DFT results

We ran r2SCAN on GaAlTeO6 (space group P42nm) and found that its energy above hull is 3 meV/atom, its cohesive energy is 4.88 eV/atom, its density is 5.92 g/cm³ and its formation energy with spin-orbit coupling is -2.016 eV/atom. When tetragonal NaPdPS4 (space group I4/mcm) is calculated with r2SCAN, the energy above hull is 0.0 meV/atom, the cohesive energy is 3.59 eV/atom and the density is 2.87 g/cm³.